First-principles data

O2 Si1 (C2/c, monoclinic) (-1.5% uniaxial strain along [001]) was studied in revPBE+D3(BJ), where its theoretical band gap equals 6.07 eV. Measurements on unstrained O2 Si1 (amorphous, fused silica) find a band gap of 9.0 eV (298 K). Within PBEsol, Ag2 Ge1 Pb1 S4 (Ama2, orthorhombic) is found to have a theoretical band gap of 1.11 eV. Experiment gives it a band gap of 1.68 eV (orthorhombic). Al3 B3 N5 P1 (Amm2, orthorhombic) was studied in LDA, where its theoretical band gap equals 0.00 eV. Cr1 Se2 V1 (C2/m, monoclinic) (+2.4% uniaxial strain along [010], other dimensions held) was studied in PBE, where its theoretical band gap equals 0.00 eV.